Calculated properties

| crystal | case | method | remark | result |
|---|---|---|---|---|
| self-trapped hole center in a-InGaZnO4 (peroxide configuration, q = +2) | on atoms within a few Å of an O site at the top of the valence band, originally bonded to Zn at 1.97 Å, Ga at 1.99 Å, In at 2.13 Å, Zn at 2.16 Å | HISS | a learned potential made the glass; not checked against measurements, and a related check on crystals missed; a single hole may be bound too weakly; one site in one model | effective two-electron correlation energy (U_eff) -1.61 eV |
| SiO2/Si(001) (model 2) | Si dangling bond (backed by three Si, a model of the Pb1 centre) near the interface, 1.1 Å from interface 2 on the Si side | HISS | one site in one model; the same calculation in HSE06 failed its lab check | effective electron correlation energy, U_eff, of the defect in charge state 0 1.31 eV |
| interstitial H near the interface of nitrided SiO2 on the polar faces of 4H-SiC | 1.0 Å into the amorphous SiO2 from interface 2, the C face, (000-1), of 4H-SiC against nitrided SiO2, bonded to 1 O at charge +1, bonded to 1 O at charge -1 | HISS | one site in one model; the H stays a proton, with its electrons on the stack's own atoms; the same calculation in HSE06 missed its lab check | effective electron correlation energy, U_eff, of the defect in charge state 0 1.07 eV |